Compound, System, Theory, Remark, Result
reduced-density amorphous InGaZnO4 (ρ = 5.24 g cm⁻³), "Zn atom (bonded to 3 O; to 4 O without the defect; 3.86 Å from the defect) at interstitial H (charge -1; as a hydroxyl; nearest metals Ga at 2.4 Å, Zn at 2.5 Å, Zn at 2.5 Å, In at 2.6 Å and In at 3.1 Å)", LAK on r2SCAN geometries, "such values missed their lab check; a learned potential made the glass; metals trap two of the electrons, and in HSE06 such forms are almost never as stable as charge +1; includes a lasting rearrangement of the glass", C_Q(⁶⁷Zn) -16.1 MHz
"indium zinc oxide (amorphous, 1 In per 1 Zn)", "Zn atom (bonded to 5 O at 1.95 to 2.27 Å), melt-quench model no. 3, without defects", r²SCAN, "such values missed their lab check; a learned potential made the glass; the sign means little, as η is near 1", C_Q(⁶⁷Zn) 19.1 MHz; quadrupolar asymmetry parameter ηQ 0.93
"gallium zinc oxide (amorphous, 1 Ga per 5 Zn)", "Zn atom (bonded to 4 O; 3.73 Å from the defect) at an O vacancy holding one H (charge -1; as H on metal; the missing O was bonded to 4 Zn; nearest metals Zn at 1.4 Å, Zn at 1.6 Å, Zn at 1.8 Å, Zn at 2.2 Å and Zn at 3.6 Å)", HSE06 on r2SCAN geometries, "such values missed their lab check; a learned potential made the glass; metals trap two of the electrons, and in HSE06 such forms are almost never as stable as charge +1", C_Q(⁶⁷Zn) 19.4 MHz
amorphous 2:1:1 indium-gallium-zinc oxide, "Zn atom (bonded to 5 O; 3.51 Å from the defect) at an O vacancy holding one H (charge -1; as H on metal; the missing O was bonded to 3 In and 1 Zn; nearest metals Zn at 1.9 Å, In at 2.2 Å, In at 2.2 Å, In at 2.8 Å and Zn at 3.5 Å)", HSE06 on r2SCAN geometries, "such values missed their lab check; a learned potential made the glass; it may ionize in a larger cell; metals trap two of the electrons, and in HSE06 such forms are almost never as stable as charge +1", C_Q(⁶⁷Zn) -12.4 MHz
amorphous In-Ga-Zn oxide (In:Ga:Zn = 2:1:2), "Zn atom (bonded to 4 O; 3.69 Å from the defect) at an O vacancy (charge 0; the missing O was bonded to 1 In, 1 Ga and 2 Zn; nearest metals Zn at 1.6 Å, Ga at 1.8 Å, Zn at 1.8 Å, In at 2.9 Å and Zn at 3.4 Å)", r²SCAN, "such values missed their lab check; a learned potential made the glass; the sign means little, as η is near 1", C_Q(⁶⁷Zn) -27.5 MHz; quadrupolar asymmetry parameter ηQ 0.94
amorphous 1:1:2 indium-gallium-zinc oxide, "Zn atom (bonded to 4 O at 1.90 to 2.13 Å), melt-quench model no. 5, without defects", r2SCAN with semicore states, "such values missed their lab check; a learned potential made the glass; the sign means little, as η is near 1", C_Q(⁶⁷Zn) 27.3 MHz
"indium zinc oxide (amorphous, 1 In per 3 Zn)", "Zn atom (bonded to 4 O; 3.19 Å from the defect) at an O vacancy holding one H (charge +1; as H on metal; the missing O was bonded to 1 In and 3 Zn; nearest metals Zn at 2.0 Å, Zn at 2.0 Å, In at 2.4 Å, Zn at 2.4 Å and Zn at 3.2 Å)", LAK on r2SCAN geometries, such values missed their lab check; a learned potential made the glass, C_Q(⁶⁷Zn) 21.4 MHz